Calculated properties

At the HSE06 ΔSCF level, the mean line of the regular Si atoms inside the amorphous SiO2 in a stack of SiO2 on the polar faces of 4H-SiC (model 2) (remark: one small model of the interface; the frozen core made Si's shifts 12% too large in test molecules; includes this model's interface dipole) shows a Si 2p BE shift (reference: mean peak position inside the 4H-SiC) of 2.64 eV.
According to r2SCAN meta-GGA, interstitial C in monoclinic HfO2 in P21/c (net spin 1 μB at charge -3 and 0 μB at charge -4, in a metastable form at charge -3) (remark: one charge is never the lowest (negative U); the same atoms are lower as another defect; the host also self-traps holes; from an extrapolated curve; such barriers missed their lab check, and real ones can be far lower) has a classical barrier for hole capture at charge state -4 (configuration-coordinate diagram) of 1.47 eV.
According to r2SCAN+rVV10 on rescaled PBEsol geometries, the (223) facet of iridium (Ir) in Fm-3m, no. 225 (vicinal to (111), no surface reconstruction) (remark: not checked against measurements) has a WF of 5.47 eV. Experiment gives Ir (fcc, Fm-3m) a work function of 5.27 eV.
According to r2SCAN+rVV10, titanium-doped Hf0.5Zr0.5O2, antipolar orthorhombic phase (Pbca), dopant concentration 6.25% of cation sites (lattice-matched to the polar phase's (001) plane under +2% biaxial strain, own minimum-energy orientation, cation disorder from a single Hf15Zr15Ti2O64 SQS) (remark: not checked against measurements) has a computed energy band gap (counting any defect levels) of 3.35 eV.
At the HSE06 hybrid DFT level, 1T-Nb2CS2 (r2SCAN-relaxed structure) (remark: without dispersion, so weakly bound layers or chains may lie too far apart) shows an average Fermi velocity of 6.87 ×10⁵ m/s.
According to r2SCAN+rVV10, a Si atom (in ClHSi; bonded to H and Cl, and to 2 O of the surface) of the adsorbed product of the step O-H* + O-SiHCl2* → (O)2SiHCl* + HCl (earlier: SiHCl3 binds at O-H and loses Cl as HCl) on am-InGaZnO4 with a surface OH concentration of 6.9 per nm² (at a coverage of 0.86/nm²) (remark: one small patch, and a learned potential made the glass; the surface is metastable, as it has a lower form; the product may have lower forms) has a length of the Si–H bond of 1.47 Å, a length of the Si–Cl bond of 2.12 Å, a Si(adsorbate)-O(surface) bond distance of 1.61 Å and a height relative to the topmost heavy atom of the surface before adsorption of 0.4 Å.
At the rev-vdW-DF2//r2SCAN+rVV10 level, the reaction SiH3Cl → SiH3* + Cl* on amorphous Al2O3 with 7.2 OH per nm² (1.11 nm² cell) (remark: r2SCAN+rVV10 missed its lab check on barriers; a lower path may exist; one patch of a glass that a learned potential made; the slab has a lower form) shows an energy of the transition state with respect to the separated reactants of 0.30 eV.
According to transition-state theory on r2SCAN+rVV10, the reaction O-H* + MoO2Cl2 → O-MoO2Cl* + HCl at a full inhibitor layer of 1,2,4-triazole (bound by triazole + OH* → C2H2N3* + H2O; 3.4 per nm²), less one molecule per cell, on amorphous SiO2 with 4.1 OH per nm² (1.45 nm² cell, gas at 10 Pa) (remark: not checked against measurements; one patch of a glass that a learned potential made; the slab has a lower form; with estimated vibrations) has a log₁₀ of the net reaction rate per surface site (s⁻¹) at 250 °C, side reactions ignored of 1.3, a log₁₀ of the net reaction rate per surface site (s⁻¹) at 400 °C, side reactions ignored of 1.0 and a log₁₀ of the net reaction rate per surface site (s⁻¹) at 550 °C, side reactions ignored of 0.8.
At the HSE06 + one-dimensional multiphonon theory level, Li on In's site in bixbyite In2O3 in Ia-3 (on the In site with 6 O neighbours at a mean 2.19 Å, net spin 1 μB at charge -1 and 0 μB at charge -2) (remark: one charge is never the lowest (negative U); the carrier changes its orbital on the way; other routes probably dominate; such values missed their lab check badly, and real capture can be far faster) shows a direct nonradiative multiphonon electron capture cross section at T = 300 K, initial charge state -1 of 9.8e-19 cm², a direct nonradiative multiphonon electron capture cross section at T = 150 K, initial charge state -1 of 4.6e-19 cm², a direct nonradiative multiphonon electron capture cross section at T = 450 K, initial charge state -1 of 1.2e-18 cm², an electron capture coefficient Cn at 300 K by direct multiphonon capture, initial charge state -1 of 2.4e-11 cm³/s and a local Arrhenius activation energy of the electron-capture cross-section σn at about 300 K, trap charge -1 before capture of 0.02 eV.
At the r2SCAN meta-GGA level, the Ti_{Hf}–H_{i} center in ordered Hf0.5Zr0.5O2 in Pc, no. 7 (ordered phase of the alloy, minimum-energy defect configuration at each q) (remark: not checked against measurements) shows a lowest eigenvalue of the elastic dipole tensor in charge state +1, with the Fermi level at the VBM (positive for lattice expansion) of -7.9 eV, an intermediate principal value of the force dipole tensor (elastic dipole, positive for dilation of the crystal) in the +1 charge state, EF at the valence band top of -4.3 eV and a largest elastic dipole eigenvalue at charge +1, Fermi energy at the valence-band maximum (positive if the lattice expands) of -1.5 eV.
At the HSE06-D3(BJ)//r2SCAN+rVV10 level, the reaction Ru(tmm)(CO)3 → Ru(tmm)(CO)2* + CO (Ru(tmm)(CO)3 = tricarbonyl(trimethylenemethane)ruthenium) at a full inhibitor layer of butylphosphonic acid (bound by BuPO3H2 + OH* → PC4H10O3* + H2O; 5.6 per nm²), less one molecule per cell, on native copper oxide modeled as Cu2O(100) with 5.6 bridging OH nm⁻² (1.43 nm² supercell) (remark: not checked against measurements; a structure isn't fully relaxed; a surface atom is drawn up, over an unknown barrier; from a constrained structure, not a true saddle; the reference layer relaxed to a lower form) shows an energy of the transition state with respect to the separated reactants of 3.64 eV, a ΔE‡ (from the adsorbed state) of 4.24 eV and a TS energy on the inhibited surface relative to that on the uninhibited surface, each at its best site of 2.61 eV.
At the harmonic transition-state theory on optB88-vdW//rev-vdW-DF2 level, cleavage of hydrogen from surface-bound CH2OH, with HCHO and H both staying adsorbed, on Al3Ta(110) terminated by aluminum (remark: the same calculation in rev-vdW-DF2 missed its lab check on barriers; a lower minimum than the products' lies just after the saddle) shows a log10 of the backward rate constant in site⁻¹ s⁻¹ at 300 °C and unit coverages of 7.7.